DFT results

r2SCAN+D3(BJ) run on HfSSe in Cm finished: E_f = -1.7 eV atom⁻¹